Calculated properties

## BiMgO$_3$ (space group R$\bar{3}$, #148)
r2SCAN meta-GGA results
mean atoms-in-molecules (AIM) charge on Bi: 2.28 e
mean atoms-in-molecules (AIM) charge on Mg: 1.75 e
mean atoms-in-molecules (AIM) charge on O: -1.34 e